Computed values

Within MS-B86bl, In3As2Sb in P-3m1 (uniaxial strain ∥ [0001]: -2.4%) is found to have a density of states N(E) averaged over approximately E_F ± 0.2 eV of 0.470 states/eV per atom.

Sr2SnIrO6 in C2/m was studied in r²SCAN+D3(BJ), where its mean atomic volume equals 13 Å3/atom.

Within r²SCAN-L, Ti3Cr2C2N3 in R3m is found to have a computed band gap of 0.0 eV.

PbMn2Cl6 in P-31m (-2% uniaxial strain along [0001]) was studied in PBEsol+DMFT, where its long-time d-shell moment in the paramagnet (maximum over sites) equals 4.851 μ_B and its largest instantaneous d-electron local moment equals 4.865 μ_B.

LaPdGa2Si in I4mm was studied in r²SCAN, where its density of states N(E) averaged over approximately E_F ± 0.2 eV equals 0.311 states/eV per atom.

Within HSE06, ordered Sn0.75Ge0.25O2 in C222 is found to have a lattice parameter a of 5.534 Å, a cell parameter along the b axis of 9.915 Å, a cell parameter along the c axis of 5.547 Å, a calculated density of 6.074 g/cm^3 and a mean nearest-neighbour (NN) spacing of 1.961 Å.

MnI2 in C2/m (cell parameters taken from MnAt2) was studied in HSE06+D3(BJ), where its hole conductivity effective mass (directional harmonic mean) equals 0.752 m_e and its maximum atom-resolved spin moment equals 4.713 μ_B. Measurements on unstrained MnI2 (trigonal, P-3m1) find an ordered moment of 4.6 μB (for Mn, 1.3 K).

Within OFR2, LaAlO in P4/nmm (+2% biaxial strain in the (001) plane) is found to have a mean atomic volume of 23 Å3/atom.

Within rev-vdW-DF2, MoOBrCl3 in P1 (remark: doubtful) is found to have a hole conductivity effective mass (directional harmonic mean) of 2.412 m_e.

CsK2Cr3Te6 in C2/m (FM) was studied in PBEsol, where its net magnetization equals 0.8 μ_B/atom.

Within r²SCAN, In4Al3P5As2 in R3m (at 2 GPa) is found to have a computed band gap of 1.4 eV.

Nb2MoNi in Fm-3m (cell parameters taken from Nb2MoRu) was studied in HSE06 (remark: doubtful: the cells may be in different spin or electronic states, so their differences needn't come from the stated change), where its B_0 equals 189 GPa.